DFT results

formula  space group  theory  shear modulus [GPa]  Young's modulus [GPa]
PbGaCa2N  #11  r²SCAN  30  76
InRh2  #62  r²SCAN  67  180
Cu5Y12Sb  #71  GGA-PBEsol  23  61
Ga7PdLa2  #99  r²SCAN  37  96
Ni15VGe4  #123  r²SCAN  103  267
In5PdCa  #123  r²SCAN  27  70
Ti3Se4  #12  r²SCAN  43  107
GaZn2Ba3  #15  GGA-PBEsol  13  33
ReV7Cu8O32  #8  r2SCAN+U+rVV10  46  118
PdMg4Y  #51  r²SCAN  28  71
D03 WTa3  #225  r²SCAN  75  202
SnHf3N  #63  r²SCAN  59  158
AuK  #221  r²SCAN  11  27
Ni6La2Ca  #164  r²SCAN  31  85
cubic spinel In2ZnO4  -  r²SCAN  64  170
CrYB4  #55  r2SCAN+rVV10  215  478
Ge2Te3  #162  r²SCAN  11  27
Ti4HfN  #15  r²SCAN  74  189
Zn3Au5Nd4  #6  r²SCAN  23  63
Sc6Ni5Ru  Cmmm  r²SCAN  48  128
Au2BaGe2  #139  r²SCAN  31  82
Al2GaMn  #139  r²SCAN  55  136
Zn2CaF6  #162  r²SCAN  32  84
CrB11S12O54  #1  r2SCAN+rVV10  37  85
AgGa3N20O56  #1  r2SCAN+rVV10  8  20
Cu2CaSi2  #139  r²SCAN  61  153
HgMgTe2  #122  r²SCAN  14  36
Bi3AsTe3  #160  r2SCAN+rVV10  23  57
Cd5Dy  #65  r²SCAN  26  67
Zr5Bi  Cmmm  r²SCAN  30  83
TaTi2O6  #136  r²SCAN  111  288
SrHfSb2  R-3m  r2SCAN+rVV10  35  88